Compound; Symmetry; System; Theory; Remark; Result
HgGa4Sb4Te; R3m; Sn_Sb (site 3 of 4), substitution level 1/16; rVV10; doubtful: it includes the strain energy of another functional's geometry; substitution energy 0.5 eV
K2ScTlI6; R3; -; HSE06; -; "calculated widest gap near the Fermi level 3.322 eV; calculated gap between filled and empty levels 3.322 eV"
TiIrGa5; P4/mmm; Hg substituting for Ga (11-fold site), 1 in 20; r²SCAN; doubtful: the cells may differ in a second way, such as a distortion that only some of them made, so their differences needn't come from the stated change; lattice constant c 6.367 Å
ScRu2CoGa4; R-3m; -; PBEsol; -; formation energy -0.4 eV/atom
Nb2VC2; C2/m; -; r²SCAN; -; density of states within about 0.2 eV of the Fermi level 0.409 states/eV per atom
CaMg6Y; P4/mmm; -; HSE06; -; density of states within about 0.4 eV of the Fermi level 0.559 states/eV per atom
YAgAl; P-62m; -; PBEsol; without LO-TO splitting; highest zone-center phonon 262 cm-1
CuZn2GaSe4; R3m; neutral Zn_Cu, pure-element reservoirs, 32-atom supercell; r²SCAN; -; formation energy -0.8 eV
Cd7HgS7Se; R3m; neutral S vacancy (site 3 of 7), 48-atom cell; HSE06; -; "calculated widest gap near the Fermi level 1.322 eV; calculated gap between filled and empty levels 1.322 eV"
Ta2V2C3(001) slab; C2/m; t_film = 14.9 Å; OFR2; -; work function 3.8 eV
Ni4Zn; -; (110) film, about 12 Å thick ({210} on the underlying cubic axes), with Co for the outermost Ni; BEEF-vdW; -; work function 4.5 eV
Pb4ZnSn3Se4Te4; C2/m; -; r²SCAN; -; volume 30 Å³/atom
CsCl-type ruthenium aluminide; -; Sb_Al, 12.5% Sb doping; PBEsol+DMFT; -; "largest lasting moment of a d shell in the paramagnet 0.078 μB; largest instantaneous moment of a d shell 1.394 μB"
VMnCoSi; F-43m; (110) surface, 5.9 Å film; vdW-DF; doubtful: it includes the strain energy of another functional's geometry; surface energy 2.1 J/m2
α-tantalum hemicarbide; -; -; BEEF-vdW; -; density of states within about 0.4 eV of the Fermi level 0.277 states/eV per atom
Pb4SnSe2Te3; I4mm; (100) surface, 4.4 Å film; PBEsol; -; electron affinity 3.6 eV
Sc5SbTe4(001) slab; I4/m; t_film = 8.7 Å; TASK; -; work function 2.7 eV
SrCaHgP2; Cmc2_1; Y_Sr, substitution level 1/6; PBEsol; -; substitution energy 0.6 eV
germanium monosulfide; -; neutral V_Ge in a sheet, calculated in a cell of 32 atoms; HSE06; doubtful; ionization potential 6.4 eV
HfTiC2(100) slab; Pmmn; t_film = 9.5 Å; BLYP; doubtful: it includes the strain energy of another functional's geometry; surface energy 3.0 J/m2
Ba4Hf3S10; I4/mmm; In_Hf (site 2 of 2), substitution level 1/6; mBEEF; doubtful: it includes the strain energy of another functional's geometry; substitution energy 4.8 eV
KGaPo2(100) slab; I4/mcm; t_film = 8.7 Å; PET-MAD-S 1.6 (machine-learned potential); -; surface energy 0.3 J/m2
Sr3BeN2O; P4/mmm; Ga_Be, substitution level 1/4; HSE06; doubtful: the run may have ended in a false, metastable or unconverged electronic or spin state; "calculated widest gap near the Fermi level 1.560 eV; net spin moment of the cell 0.250 μB; largest spin moment on one atom 0.035 μB"
Y3Pd3Ag2; P6_3/mcm; -; r²SCAN; -; density of states within about 0.4 eV of the Fermi level 0.575 states/eV per atom